Formula; Space group; Functional; Compression modulus [GPa]
Sn2Nb; Fddd; DFT (r2SCAN); 104